non-crystalline InGaZnO4, O atom (neighbours Ga at 1.95 Å (which has 4 O), Zn at 2.11 Å (4 O), Zn at 2.17 Å (5 O), In at 2.20 Å (5 O); 2.24 Å from the defect) at an O vacancy (charge +2; the missing O was bonded to 1 In, 1 Ga and 2 Zn; nearest metals Zn at 1.9 Å, Ga at 2.4 Å, Zn at 2.5 Å, In at 2.6 Å and Ga at 3.4 Å) | HSE06 on r2SCAN geometries (remark: such values missed their lab check; a learned potential made the glass; includes a lasting rearrangement of the glass) | ¹⁷O QCC (C_Q) -3.03 MHz | quadrupolar asymmetry parameter ηQ 0.59